DFT results

Q: What does PBE give for MnNiSeTe in #156 (remark: doubtful)?
A: The DOS within ~0.2 eV of E_F is 0.470 states/eV per atom, the average v_F is 3.902 10⁵ m/s, the degree of spin polarisation around E_F is 38.26 % and the maximum local spin moment is 3.688 μB.

Q: What does LDA give for TaV(100) in #65 (film thickness 8.0 Å)?
A: The DOS within ~0.2 eV of E_F is 1.168 states/eV per atom.